Q: What does HSE06 hybrid DFT give for Nb<sub>3</sub>WO<sub>8</sub> (No. 221)?
A: The lowest optical phonon at the zone centre (negative if imaginary) is -426.4 cm⁻¹.

Task: estimate the PET-OMat-S (machine-learned potential) result for Ca4Fe (Pm-3m).
Answer: lowest optical phonon at the zone centre (negative if imaginary) 58.57 cm⁻¹

Task: estimate the rVV10 result for AsSeCl (No. 156) (2 GPa).
Answer: lowest optical phonon at the zone centre (negative if imaginary) 110.5 cm⁻¹

Q: What does DFT (PBEsol) give for Ge<sub>5</sub>Si<sub>2</sub>C (No. 35) (12 GPa)?
A: The lowest optical phonon at the zone centre (negative if imaginary) is 60.76 cm⁻¹.

Task: estimate the PET-OMat-S (machine-learned potential) result for Y<sub>5</sub>Ge (No. 12) (remark: doubtful).
Answer: lowest optical phonon at the zone centre (negative if imaginary) 36.96 cm⁻¹

Q: What does r2SCAN meta-GGA give for ScAgSeTe (R-3m) (at 1 GPa)?
A: The lowest optical phonon at the zone centre (negative if imaginary) is 57.05 cm⁻¹, the mean electronic relative permittivity is 11.32 and the long-wavelength refractive index (mean over directions) is 3.364.

Task: estimate the GFN1-xTB (tight binding) result for beta-elemental tin (+1% equibiaxial strain in (110)).
Answer: lowest optical phonon at the zone centre (negative if imaginary) -56.73 cm⁻¹

Task: estimate the r2SCAN+rVV10 result for HfTaSe<sub>2</sub>Te<sub>2</sub> (No. 164).
Answer: lowest optical phonon at the zone centre (negative if imaginary) 21.40 cm⁻¹

Q: What does DFT (PBEsol) give for TaRu<sub>3</sub>Ge<sub>2</sub> (No. 123) ([001] axis strained uniaxially by +1.6%)?
A: The lowest optical phonon at the zone centre (negative if imaginary) is 81.52 cm⁻¹.

Task: estimate the r2SCAN+D3(BJ) result for FeV<sub>2</sub>S<sub>6</sub> (No. 12).
Answer: lowest optical phonon at the zone centre (negative if imaginary) -148.1 cm⁻¹

Task: estimate the MACE-MPA-0 (machine-learned potential) result for CaPdAl6 (P4/mmm).
Answer: lowest optical phonon at the zone centre (negative if imaginary) 94.29 cm⁻¹

Q: What does DFT (PBEsol) give for tetragonal Rb2MgSiTe4 (I-42m)?
A: The lowest optical phonon at the zone centre (negative if imaginary) is 46.31 cm⁻¹, the mean electronic relative permittivity is 6.220 and the long-wavelength refractive index (mean over directions) is 2.494.

Q: What does r2SCAN meta-GGA give for Hf3SnO8 (Immm)?
A: The lowest optical phonon at the zone centre (negative if imaginary) is 65.02 cm⁻¹, the mean electronic relative permittivity is 4.278 and the long-wavelength refractive index (mean over directions) is 2.068.

Task: estimate the r2SCAN+D3(BJ)-ATM result for Cs<sub>2</sub>ScLuS<sub>4</sub> (No. 164).
Answer: lowest optical phonon at the zone centre (negative if imaginary) 44.00 cm⁻¹, mean electronic relative permittivity 5.059, long-wavelength refractive index (mean over directions) 2.249 and birefringence (extraordinary less ordinary index) -0.158

Q: What does PET-OMat-S+D3(BJ) (machine-learned potential) give for beta-selenious anhydride (-0.8% equibiaxial strain in (001))?
A: The lowest optical phonon at the zone centre (negative if imaginary) is 31.54 cm⁻¹.

Experimentally, Na2ZrO3 (C2/c) has a refractive index of 1.72 (at 589 nm, least principal value).
Task: estimate the r2SCAN meta-GGA result for Na<sub>2</sub>ZrO<sub>3</sub> (sodium zirconium oxide) (No. 15).
Answer: lowest optical phonon at the zone centre (negative if imaginary) 119.0 cm⁻¹, mean electronic relative permittivity 2.890 and long-wavelength refractive index (mean over directions) 1.700